First-principles data

## β-Ga2O3 (C2/m), K_Ga defect, charge -1, spin 1/2, on the Ga site with 6 O at a mean 2.00 Å, about C1 symmetry, nucleus: Ga with 6 O at 1.95 to 2.08 Å, 2.08 Å from the atom with the most spin
PBEsol on HSE06 geometries results
remark: this charge is never the stable one
C_Q(⁶⁹Ga): -16.4 MHz
local spin population from Voronoi analysis: -0.003 electrons

## GaN, Mn_Ga–Li_Ga complex, charge -2, spin 2, about Cs symmetry, nucleus: Ga with 4 N at 1.91 to 1.95 Å, 3.22 Å from the atom with the most spin
r2SCAN on HSE06 geometries results
C_Q(⁶⁹Ga): -7.55 MHz
local spin population from Voronoi analysis: 0.010 electrons